Simulation summary

transition-state theory on rev-vdW-DF2//r2SCAN+rVV10 run on amorphous SiO2 with 4.1×10¹⁴ OH/cm², tetrakis(dimethylamido)hafnium adsorbed on a full inhibitor layer of trimethoxy(propyl)silane (bound by Si(nPr)(OMe)3 + H* → SiC5H13O2* + CH4O; 2.8 per nm²), 1.45 nm² periodic slab model (remark: not checked against measurements; one patch of a glass that a learned potential made; the slab has a lower form; with estimated vibrations) finished: log10[k_des,mol (s⁻¹)] at 150 °C = 12.9
transition-state theory on rev-vdW-DF2//r2SCAN+rVV10 run on bare Ru(0001) slab, full inhibitor layer of pyridine (bound by pyridine → pyridine*), 1.57 nm² supercell, coverage of 2.5 molecules/nm² (remark: r2SCAN+rVV10 missed its lab check on layers' densities and losses) finished: log10[k_des,mol (s⁻¹)] at 150 °C = -4.8, log10[k_des,mol (s⁻¹)] at 250 °C = -0.4, log10[k_des,mol (s⁻¹)] at 350 °C = 2.5, log10[k_des,mol (s⁻¹)] at 450 °C = 4.6